| formula | system | theory | remark | result |
|---|---|---|---|---|
| clean ruthenium (0001) surface | reaction HfCp(NMe2)3 → C11H22HfN3* + H* (by C-H scission; HfCp(NMe2)3 = (cyclopentadienyl)tris(dimethylamido)hafnium) at a full inhibitor layer of HCOOH (bound by HCOOH → CHO2* + ½ H2; 7.6 per nm²), in-plane cell area 1.57 nm² | r2SCAN+rVV10 | an unconfirmed saddle; the inhibitors move aside, over an unknown barrier | C–H distance of the forming or breaking bond in the activated complex 1.69 Å; H–Ru distance of the forming or breaking bond in the activated complex 1.84 Å; C–Ru distance of the forming or breaking bond in the activated complex 3.51 Å |
| clean cobalt (0001) surface | reaction Ru(EtCp)2 → C14H17Ru* + H* (by C-H scission; Ru(EtCp)2 = bis(ethylcyclopentadienyl)ruthenium) at a full inhibitor layer of acetic acid (bound by AcOH → C2H3O2* + ½ H2; 6.8 per nm²), in-plane cell area 1.47 nm² | r2SCAN+rVV10 | an unconfirmed saddle; the inhibitors move aside, over an unknown barrier | C–H distance of the forming or breaking bond in the activated complex 1.75 Å; H–Co distance of the forming or breaking bond in the activated complex 1.61 Å; C–Co distance of the forming or breaking bond in the activated complex 3.02 Å |
| clean copper (111) surface | reaction Ru(EtCp)2 → C14H17Ru* + H* (by C-H scission; Ru(EtCp)2 = bis(ethylcyclopentadienyl)ruthenium) at a full inhibitor layer of diethyl sulfide (bound by Et2S → C4H9S* + ½ H2; 2.7 per nm²), less one molecule per cell,, in-plane cell area 1.48 nm² | r2SCAN+rVV10 | the inhibitors move aside, over an unknown barrier | C–H distance of the forming or breaking bond in the activated complex 1.73 Å; H–Cu distance of the forming or breaking bond in the activated complex 1.61 Å; C–Cu distance of the forming or breaking bond in the activated complex 2.01 Å |
| bare W(110) | reaction MoCp2H2 → C10H11Mo* + H* (by C-H scission; MoCp2H2 = bis(cyclopentadienyl)dihydridomolybdenum) at a full inhibitor layer of bis(dimethylamino)dimethylsilane (bound by SiMe2(NMe2)2 → SiC4H12N* + C2H6N*; 1.3 per nm²), 1.48 nm² cell | r2SCAN+rVV10 | an unconfirmed saddle; other bonds change too; the inhibitors move aside, over an unknown barrier | C–H distance of the forming or breaking bond in the activated complex 1.14 Å; H–W distance of the forming or breaking bond in the activated complex 2.75 Å; C–W distance of the forming or breaking bond in the activated complex 2.65 Å |
| clean platinum (111) surface | reaction Ru(tmm)(CO)3 → C7H5O3Ru* + H* (by C-H scission; Ru(tmm)(CO)3 = tricarbonyl(trimethylenemethane)ruthenium) at a full inhibitor layer of trimethoxy(propyl)silane (bound by Si(nPr)(OMe)3 → SiC6H15O3* + ½ H2; 1.8 per nm²), in-plane cell area 1.67 nm² | r2SCAN+rVV10 | an unconfirmed saddle | C–H distance of the forming or breaking bond in the activated complex 1.72 Å; H–Pt distance of the forming or breaking bond in the activated complex 2.36 Å; C–Pt distance of the forming or breaking bond in the activated complex 1.97 Å |
| clean molybdenum (110) surface | reaction Ru(tmm)(CO)3 → C7H5O3Ru* + H* (by C-H scission; Ru(tmm)(CO)3 = tricarbonyl(trimethylenemethane)ruthenium) at a full inhibitor layer of acetylacetone (enol) (bound by Hacac → C5H7O2* + ½ H2; 3.3 per nm²), in-plane cell area 1.54 nm² | r2SCAN+rVV10 | - | C–H distance of the forming or breaking bond in the activated complex 1.42 Å; H–Mo distance of the forming or breaking bond in the activated complex 1.88 Å; C–Mo distance of the forming or breaking bond in the activated complex 2.38 Å |